With LDA, we obtain for Ga$_3$B$_3$As$_5$N in P31m (remark: doubtful: it includes the strain energy of another functional's geometry) an energy of mixing from GaBN2 and GaBAs2 in the P3m1 structure of -44.24 meV/atom.
With HSE06@PBE, we obtain for the (110) facet of ordered Ge$_{0.5}$Si$_{0.5}$O$_2$ in C222$_1$ (10.0 Å thick layer) an electron affinity of 3.77 eV.